Computed values

DFT-LDA predicts that KCsO in F$\bar{4}$3m, cubic (-0.8% (111) biaxial strain) (remark: without LO-TO splitting) has a highest optical phonon frequency at Γ of 195 cm⁻¹. PW91 gives an ultrathin sheet of CoCl$_2$ (uniaxial strain ε$_{xx}$ = +1.5%, x ∥ shortest lattice vector) (remark: without LO-TO splitting) a highest optical phonon frequency at Γ of 252 cm⁻¹. r2SCAN meta-GGA predicts that WMo in Cmmm, orthorhombic (remark: without LO-TO splitting) has a highest optical phonon frequency at Γ of 251 cm⁻¹. EAM (force field) predicts that PtAgCu3 in R3m (remark: without LO-TO splitting) has a highest optical phonon frequency at Γ of 239 cm⁻¹. MACE-MPA-0 (machine-learned potential) predicts that TaB2 in P63/mmc (remark: without LO-TO splitting) has a highest optical phonon frequency at Γ of 805 cm⁻¹. DFT (PBE) gives CuAl3 in Pm-3m (remark: without LO-TO splitting) a highest optical phonon frequency at Γ of 321 cm⁻¹. rigid-ion Morse (force field) predicts that ZnMgO$_2$ in Pmn2$_1$, orthorhombic (under uniaxial strain of -2.4% in the [001] direction) (remark: without LO-TO splitting) has a highest optical phonon frequency at Γ of 695 cm⁻¹. SevenNet-0 (machine-learned potential) gives MgPbLi$_2$P$_2$O$_8$ in P$\bar{3}$, trigonal (remark: without LO-TO splitting) a highest optical phonon frequency at Γ of 1019 cm⁻¹. MACE-MPA-0 (machine-learned potential) gives ZnCdMgO$_3$ in P3m1, trigonal (+0.5% (0001) biaxial strain) (remark: without LO-TO splitting) a highest optical phonon frequency at Γ of 563 cm⁻¹. DFT (PBE) predicts that B$_3$PAsSb in P3m1, trigonal (remark: without LO-TO splitting) has a highest optical phonon frequency at Γ of 741 cm⁻¹. MACE-MPA-0 (machine-learned potential) predicts that VZnNd$_2$O$_6$ in P4/mmm, tetragonal (remark: without LO-TO splitting) has a highest optical phonon frequency at Γ of 675 cm⁻¹. MACE-MPA-0 (machine-learned potential) gives Hf$_2$SnSiO$_8$ in Immm, orthorhombic (remark: without LO-TO splitting) a highest optical phonon frequency at Γ of 787 cm⁻¹. DFT (PBEsol) predicts that B2 TlMg in Pm$\bar{3}$m, cubic (-0.75% (001) biaxial strain) (remark: without LO-TO splitting) has a highest optical phonon frequency at Γ of 154 cm⁻¹. PET-MAD-S 1.6 (machine-learned potential) predicts that beta-Ti3Au in Pm-3n (remark: without LO-TO splitting) has a highest optical phonon frequency at Γ of 299 cm⁻¹. WC gives an ultrathin sheet of PbO (remark: without LO-TO splitting) a highest optical phonon frequency at Γ of 481 cm⁻¹. SevenNet-l3i5 (machine-learned potential) gives Ba2ZrSnO6 in P4/mmm (remark: without LO-TO splitting) a highest optical phonon frequency at Γ of 725 cm⁻¹. SevenNet-0+D3(BJ) (machine-learned potential) predicts that SnMgN$_2$ in R3m, rhombohedral (remark: without LO-TO splitting) has a highest optical phonon frequency at Γ of 649 cm⁻¹. DFT (PBEsol) gives HfGeO$_4$ in P$\bar{4}$m2, tetragonal (remark: without LO-TO splitting) a highest optical phonon frequency at Γ of 739 cm⁻¹. vdW-DF-C09 predicts that MgAg2In in Fm-3m (remark: without LO-TO splitting) has a highest optical phonon frequency at Γ of 213 cm⁻¹. PET-OMAD-S (machine-learned potential) gives Al$_2$CuRh in P4/mmm, tetragonal (-1% (001) biaxial strain) (remark: without LO-TO splitting) a highest optical phonon frequency at Γ of 360 cm⁻¹. DFT (PBE) predicts that CdGeTi$_2$O$_6$ in R3, rhombohedral (remark: without LO-TO splitting) has a highest optical phonon frequency at Γ of 669 cm⁻¹. r2SCAN meta-GGA predicts that calcite-type GaBO3 in R-3c (remark: without LO-TO splitting) has a highest optical phonon frequency at Γ of 1237 cm⁻¹. DFT (PBEsol) predicts that Sr$_3$TeO$_6$ in R$\bar{3}$, rhombohedral (remark: without LO-TO splitting) has a highest optical phonon frequency at Γ of 697 cm⁻¹. PET-OMAD-S (machine-learned potential) predicts that Au2As2S3TeSe2 in Cm (remark: without LO-TO splitting) has a highest optical phonon frequency at Γ of 383 cm⁻¹.